First-principles data

## Ca2Pd3O5 (Cmmm), start: HSE06
G0W0@HSE06 results
minimum direct G0W0 band gap (HSE06 starting point): 1.31 eV
excess of the smallest direct quasiparticle bandgap over the fundamental one in one-shot GW from HSE06: 0.00 eV

## AgTaO3 (R-3c), start: HSE06
G0W0@HSE06 results
minimum direct G0W0 band gap (HSE06 starting point): 4.10 eV
excess of the smallest direct quasiparticle bandgap over the fundamental one in one-shot GW from HSE06: 0.09 eV